r2SCAN predicts that Ca2HfBiO6 (calcium hafnium bismuth oxide) (C2/m) has an a of 9.949 Å, a b of 5.853 Å, a lattice parameter c of 5.762 Å, a volumetric mass density of 6.772 g/cm3, a mean NN distance of 2.136 Å and a cell angle beta (conventional cell) of 124.5 deg. HSE06 gives a Sn substitutional on Zn in wurtzite-stannite copper zinc silicon sulfide (1 in every 4 substituted) a substitutional energy of 2.0 eV. rev-vdW-DF2 gives NaOsOCl<sub>4</sub> (C2/m, monoclinic) (remark: doubtful) an electron spin polarization in an energy window around E<sub>F</sub> of -23.18 % and a maximum local spin moment of 0.399 μB. TM predicts that NbMnRuIr(110) surface (F-43m, cubic) (film thickness 8.7 Å) (remark: doubtful: it includes the strain energy of another functional's geometry) has a surface energy σ of 2.8 J/m2. r2SCAN+SOC gives RhAl<sub>2</sub>(10-10) surface (P-62m, hexagonal) (film thickness 6.1 Å) a surface energy σ of 1.8 J/m2. MACE-MPA-0 (machine-learned potential) gives a neutral vacancy on the Au sublattice (site 2 of 2) in MgAu<sub>6</sub>In (P-6m2, hexagonal) (24-atom cell, μ<sub>i</sub> = μ<sub>i</sub>(pure element)) a defect formation energy of 0.4 eV. r2SCAN gives Ta<sub>2</sub>W(10-11) surface (P-3m1, trigonal) (film thickness 9.2 Å) a surface energy σ of 3.5 J/m2. HSE06+D3(BJ) predicts that a Cd substitutional on Se (site 1 of 2) in β-selenium dioxide (1 in every 16 substituted) (remark: doubtful: it includes the strain energy of another functional's geometry) has a substitutional energy of 0.3 eV. PBEsol gives monoclinic ferric arsenate(010) surface (film thickness 12.2 Å) (remark: not the ground state) a conduction band minimum below the vacuum level of 6.1 eV. PBEsol predicts that In<sub>2</sub>Ga<sub>3</sub>P<sub>5</sub>(100) surface (I-4m2, tetragonal) (film thickness 5.9 Å) has a conduction band minimum below the vacuum level of 4.9 eV. r2SCAN predicts that the (001) surface of Mn2Fe5 (P-1) (12.3 Å film) has a calculated energy gap of 0.0 eV. optB88-vdW predicts that Rb<sub>2</sub>In<sub>2</sub>As<sub>2</sub>O (C2/m, monoclinic) has a V/N of 28 Å³/atom. HSE06 predicts that Co substituting for Cu in Cu2Al2S3Se (C2) (1 in 8) has a substitutional energy of 0.0 eV. r2SCAN+SOC gives a neutral vacancy on the N sublattice (next to 3 Mo and 3 W) in TaW<sub>4</sub>MoN<sub>6</sub> (P-6m2, hexagonal) (48-atom cell, μ<sub>i</sub> = μ<sub>i</sub>(pure element)) a defect formation energy of 0.1 eV. PBEsol gives a Mn substitutional on Mg in Mg<sub>2</sub>Pt (I4/mcm, tetragonal) (1 in every 16 substituted) a substitutional energy of 1.3 eV. LDA gives a two-dimensional crystal of HfZrS<sub>2</sub>Te<sub>2</sub> (Cm, monoclinic) (1 monolayer) a workfunction of 5.2 eV.